At the PBEsol level, Ge substituting for Tl in TlGaF6 (R-3) (1 in 4) shows a substitution energy of -1.88 eV.
At the TM level, N-site As (As_N) in VTi3C3N (R3m) (1 in 4) (remark: doubtful: it includes the strain energy of another functional's geometry) shows a substitution energy of 4.90 eV.
According to PET-OMat-S (machine-learned potential), Pb-site Al (Al_Pb) in plattnerite (lead(IV) oxide) (1 in 8) has a substitution energy of -3.19 eV.
At the PBEsol level, Fe substituting for Mn in Sc2TiMnSi2 (P-4m2) (1 in 4) shows a substitution energy of -0.07 eV.
According to LDA, S-site P (P_S) in Li6S2Se (C2/m) (1 in 8) (remark: doubtful: it includes the strain energy of another functional's geometry) has a substitution energy of 3.78 eV.
At the PBEsol+D3 level, As-site Te (Te_As) (site 5 of 6) in Ga2AlB3As6 (P1) (1 in 24) (remark: doubtful: it includes the strain energy of another functional's geometry) shows a substitution energy of 1.19 eV.
At the SG4 level, Lu-site La (La_Lu) in Lu3TlC (Pm-3m) (1 in 24) (remark: doubtful: it includes the strain energy of another functional's geometry) shows a substitution energy of 0.97 eV.
According to HSE06, Te substituting for I (next to 3 Cs, 1 In and 2 Rb) in Cs2RbInI4 (P2/m) (1 in 16) has a substitution energy of 1.89 eV.
According to HSE06, Zn-site Li (Li_Zn) (6-fold site) in YNiZn4 (P-6m2) (1 in 24) has a substitution energy of 0.34 eV.
At the PBEsol level, Ge-site Bi (Bi_Ge) (next to 3 Ge and 1 Si) in ordered Si0.5Ge0.5 (Cmc21) (1 in 18) shows a substitution energy of 1.08 eV.
According to r2SCAN+D3(BJ)-ATM, Ti-site Zr (Zr_Ti) (site 1 of 2) in Ti2AlC (R3m) (1 in 14) has a substitution energy of 0.45 eV.
According to PBEsol, Cd-site Zn (Zn_Cd) in wurtzite-stannite CCdTS (1 in 4) has a substitution energy of -0.29 eV.